Formula & Space group & Case & Functional & Remark & Result \\
\hline
Ruddlesden-Popper Sr$_{4}$Ti$_{3}$O$_{10}$ with 2 La_Sr + 2 Na_Sr in a supercell of 2 formula units & - & lowest arrangement found, stress-free, space group Pc, the ideal Ruddlesden-Popper cell's axes a ≤ b & DFT-PBEsol & not checked against measurements; the Ruddlesden-Popper cell can't hold tilts that may lower it; its symmetry isn't settled & a-axis length 3.852 Å; cell parameter along the b axis 3.852 Å; lattice parameter c 28.146 Å; V/Z 208.79 Å3; ⟨B–X–B⟩ angle (B = octahedral cation, X = bridging anion) 165.1 °; largest departure of a unit-cell angle from 90° 0.1 ° \\
rutile TiO2 with 2 In for Ti and 1 O vacancy in 16 formula units & - & lowest arrangement found, stress-free, space group P1, the ideal rutile cell's axes a ≤ b & r²SCAN+rVV10 & not checked against measurements; the rutile cell can't hold a distortion that may lower it & a-axis length 4.621 Å; cell parameter along the b axis 4.635 Å; lattice parameter c 3.011 Å; V/Z 32.23 Å3; largest departure of a unit-cell angle from 90° 1.8 ° \\
Lu$_{2}$Au$_{2}$In & P4/mbm, tetragonal & - & DFT-PBEsol & the lattice has imaginary phonons at 295 K in one or more functionals & cell length a 7.7465 Å; lattice parameter c 3.6036 Å \\
calcium and tin co-doped AlN, rocksalt phase, at 25% and 25% of the cation sites, respectively & - & σ = 0, single SQS configuration, Al$_{24}$Ca$_{12}$Sn$_{12}$N$_{48}$ & DFT (LDA) & not checked against measurements & cell length a 4.396 Å \\
anatase TiO2 with 1 In for Ti and 1 P for Ti in 16 formula units & - & lowest arrangement found, stress-free, space group Pm, the ideal anatase cell's axes a ≤ b & DFT-PBEsol & not checked against measurements & a-axis length 3.715 Å; cell parameter along the b axis 3.830 Å; lattice parameter c 9.753 Å; V/Z 34.69 Å3 \\
wurtzite ZnS alloyed with Cd at 4.17% of the cation sites & - & σ = 0, single SQS configuration, Zn$_{46}$Cd$_{2}$S$_{48}$ & r²SCAN+rVV10 & not checked against measurements & cell length a 3.805 Å; lattice constant c 6.247 Å \\
cubic (zinc blende) Al$_{0.67}$Sc$_{0.33}$N with 2.08% cation substitution by Hf and 2.08% anion substitution by C & - & σ = 0, single SQS configuration, Al$_{31}$Sc$_{16}$HfCN$_{47}$ & r²SCAN+rVV10 & not checked against measurements & cell length a 4.547 Å \\
polar Pca2₁ HfO$_{2}$ with cation-site fractions of 3.12% Ba and 3.12% W & - & σ = 0, single SQS configuration, Hf$_{30}$BaWO$_{64}$ & r²SCAN+rVV10 & not checked against measurements & cell length a 5.255 Å; unit-cell edge b 5.045 Å; lattice constant c 5.071 Å \\
AlN, layered hexagonal, buckling suppressed by constraint, cation-site dopants Mg (37.5%) and Mo (12.5%) & - & σ = 0, single SQS configuration, Al$_{24}$Mg$_{18}$Mo$_{6}$N$_{48}$ & DFT-PBEsol & not checked against measurements & cell length a 3.420 Å; lattice constant c 4.280 Å \\
gadolinium-doped GaN, hexagonal BN-like polymorph with planarity enforced, 33.3% cation-site doping & - & epitaxially strained to the (0001) plane of the wurtzite phase at 0% biaxial strain, single Ga$_{32}$Gd$_{16}$N$_{48}$ SQS & DFT-r2SCAN & not checked against measurements & cell length a 3.413 Å; lattice constant c 5.399 Å \\
beryllium and titanium co-doped GaN, rocksalt phase, at 16.7% and 16.7% of the cation sites, respectively & - & σ = 0, single SQS configuration, Ga$_{32}$Be$_{8}$Ti$_{8}$N$_{48}$ & DFT-r2SCAN & not checked against measurements & cell length a 4.229 Å \\
perovskite SrZrO3 with 2 Bi for Sr and 1 Sr vacancy in 8 formula units & - & lowest arrangement found, stress-free, space group Pm, pseudocubic axes a ≤ b ≤ c & DFT-PBEsol & not checked against measurements & a-axis length 4.076 Å; cell parameter along the b axis 4.077 Å; lattice parameter c 4.102 Å; V/Z 68.16 Å3; ⟨B–X–B⟩ angle (B = octahedral cation, X = bridging anion) 154.0 °; largest departure of a unit-cell angle from 90° 0.3 ° \\